Calculated properties

Y2AuAl6Si4 (space group #166) by DFT (r2SCAN) → average Y Bader charge 1.65 e, average Au Bader charge -4.02 e, average Al Bader charge 1.86 e, average Si Bader charge -2.61 e
Sc3Zn4In2 (space group #12) by DFT (r2SCAN) → average Sc Bader charge 1.50 e, average Zn Bader charge -0.68 e, average In Bader charge -0.89 e
C4H6B12Cs2I12N2 (space group C2/m) by r²SCAN+rVV10 → average Cs Bader charge 0.87 e, average B Bader charge 0.17 e, average C Bader charge 0.52 e, average N Bader charge -1.38 e, average H Bader charge 0.10 e, average I Bader charge -0.31 e
CH4N5Cl (space group #9) by r²SCAN+rVV10 → average C Bader charge 1.81 e, average H Bader charge 0.50 e, average N Bader charge -0.61 e, average Cl Bader charge -0.76 e